DFT results

At the PBEsol level, iron-site manganese (MnFe) (next to 2 Al and 12 Fe) in tetragonal Fe-Al compound Fe3Al (space group P4/mmm, No. 123) (substitution level 1/24) (remark: doubtful: it relaxed to a cell whose proportions differ from the given one's by over 8%) shows a ΔE_sub of 0.03 eV.

At the r2SCAN+rVV10 level, Cd substituting for Ga (site 3 of 6) in Ga6AlP3As4 (space group Cm) (1 in 18) shows a ΔE_sub of 1.41 eV.

According to HSE06, tantalum-site zirconium (ZrTa) in orthorhombic Ta-Al compound TaAl2 (space group Pnma, No. 62) (substitution level 1/8) has a ΔE_sub of -0.61 eV.

At the MS-B86bl level, lithium-site palladium (PdLi) in trigonal K-Li-Ac-Bi compound KLi2AcBi2 (space group P-3m1, No. 164) (substitution level 1/8) (remark: doubtful: it includes the strain energy of another functional's geometry) shows a ΔE_sub of 0.46 eV.

According to r2SCAN, lanthanum-site europium (EuLa) (site 1 of 2) in triclinic lanthanum tungsten oxide (La2W2O9) (space group P-1, No. 2) (substitution level 1/4) (remark: doubtful: it includes the strain energy of another functional's geometry) has a ΔE_sub of 2.17 eV.

At the MACE-MPA-0 (machine-learned potential) level, nickel-site silver (AgNi) (site 3 of 3) in orthorhombic calcium iridium nickel antimonide (Ca2IrNi4Sb3) (space group C222, No. 21) (substitution level 1/12) shows a ΔE_sub of 0.66 eV.

According to r2SCAN+D3(BJ)-ATM, calcium-site hafnium (HfCa) in fluorite CaF2 (substitution level 1/8) has a ΔE_sub of 5.48 eV.

According to r2SCAN, hafnium-site tantalum (TaHf) in cubic hafnium cobalt germanide (Hf4Co7Ge6) (space group Im-3m, No. 229) (substitution level 1/8) has a ΔE_sub of 1.42 eV.

At the PET-OMat-S (machine-learned potential) level, tantalum-site yttrium (YTa) in cubic potassium tantalum oxide (KTaO3) (space group Pm-3m, No. 221) (substitution level 1/7) shows a ΔE_sub of 3.01 eV.

At the PBEsol level, radium-site rubidium (RbRa) in cubic radium zirconium tin oxide (Ra2ZrSnO6) (space group Fm-3m, No. 225) (substitution level 1/8) shows a ΔE_sub of 4.21 eV.

According to r2SCAN+SOC, gallium-site mercury (HgGa) (site 1 of 5) in triclinic Ga5Al2As5Sb2 (space group P1, No. 1) (substitution level 1/10) (remark: doubtful: it includes the strain energy of another functional's geometry) has a ΔE_sub of 1.33 eV.

At the MACE-MPA-0 (machine-learned potential) level, Fe substituting for Ta (site 2 of 2) in TaSe3 (space group P21/m) (1 in 8) (remark: doubtful: it includes the strain energy of another functional's geometry) shows a ΔE_sub of 2.65 eV.

According to SevenNet-0+D3(BJ) (machine-learned potential), yttrium-site hafnium (HfY) in a sheet of yttrium iodide (YI3) (substitution level 1/8) has a ΔE_sub of 2.37 eV.

According to HSE06, mercury-site gallium (GaHg) in monoclinic mercury tungsten oxide (HgWO4) (space group C2/c, No. 15) (substitution level 1/4) (remark: doubtful: it includes the strain energy of another functional's geometry) has a ΔE_sub of -0.89 eV.

According to LDA, gallium-site rhenium (ReGa) in hexagonal YGaO3 (space group P6_3cm, No. 185) (substitution level 1/6) (remark: doubtful: it includes the strain energy of another functional's geometry) has a ΔE_sub of 4.73 eV.

At the PBEsol level, nitrogen-site oxygen (ON) in tetragonal calcium iridium indium nitride (Ca2IrInN) (space group P4/mmm, No. 123) (substitution level 1/6) shows a ΔE_sub of -1.68 eV.

According to r2SCAN, copper-site hafnium (HfCu) in delafossite ScCuO2 (space group R-3m, No. 166) (substitution level 1/7) (remark: doubtful) has a ΔE_sub of -0.14 eV.

At the HSE06 level, arsenic-site tellurium (TeAs) in orthorhombic Ga7AlP6As2 (space group Cmm2, No. 35) (substitution level 1/4) (remark: doubtful: it includes the strain energy of another functional's geometry) shows a ΔE_sub of 1.62 eV.

At the PBEsol level, Ta substituting for Zr in HfZr2B6 (space group P6/mmm) (1 in 12) shows a ΔE_sub of 0.91 eV.

At the vdW-DF3-opt2 level, tantalum-site antimony (SbTa) in trigonal tantalum silicide (TaSi2) (space group P3_212, No. 153) (substitution level 1/9) (remark: doubtful: it includes the strain energy of another functional's geometry) shows a ΔE_sub of 5.38 eV.

According to AM05, boron-site gallium (GaB) in tetragonal niobium boride (Nb3B2) (space group P4/mbm, No. 127) (substitution level 1/12) (remark: doubtful: it includes the strain energy of another functional's geometry) has a ΔE_sub of 1.72 eV.

According to LDA, cobalt-site platinum (PtCo) in cubic Ti-Co-Ni-Zn compound TiCoNiZn (space group F-43m, No. 216) (substitution level 1/8) (remark: doubtful: it includes the strain energy of another functional's geometry) has a ΔE_sub of -0.65 eV.

According to SevenNet-0 (machine-learned potential), beryllium-site aluminum (AlBe) in trigonal beryllium zinc telluride (BeZn3Te4) (space group P3m1, No. 156) (substitution level 1/4) has a ΔE_sub of -0.51 eV.

At the PBEsol level, Al substituting for Ga in In3GaBi4 (space group P-43m) (1 in 4) shows a ΔE_sub of 0.18 eV.

At the r2SCAN level, zinc-site cobalt (CoZn) in sanmartinite (ZnWO4) (substitution level 1/8) shows a ΔE_sub of 0.92 eV.

At the PBEsol level, gallium-site zinc (ZnGa) (4-fold site) in orthorhombic lanthanum palladium gallium silicide (La2Pd4Ga3Si) (space group C222, No. 21) (substitution level 1/9) shows a ΔE_sub of 0.43 eV.

According to PET-OMat-S (machine-learned potential), Sb substituting for As (site 1 of 2) in B5N3As2 (space group Cm) (1 in 6) has a ΔE_sub of 2.77 eV.

At the rVV10 level, tellurium-site arsenic (AsTe) (next to 2 Cd and 2 Hg) in triclinic Cd5Hg3Se6Te2 (space group P1, No. 1) (substitution level 1/4) (remark: doubtful: it includes the strain energy of another functional's geometry) shows a ΔE_sub of 1.12 eV.

At the r2SCAN+D3(BJ) level, Mg substituting for V in Na3VF6 (space group P21/c) (1 in 4) shows a ΔE_sub of -0.64 eV.

At the HSE06 level, yttrium-site tin (SnY) in cubic yttrium boride (YB6) (space group Pm-3m, No. 221) (substitution level 1/8) shows a ΔE_sub of 4.85 eV.

At the SCAN+rVV10 level, phosphorus-site bromine (BrP) in cubic BP (substitution level 1/27) shows a ΔE_sub of 5.47 eV.

According to HSE06, Sb substituting for Se in Pb3S2Se (space group C2/c) (1 in 6) (remark: doubtful) has a ΔE_sub of 2.16 eV.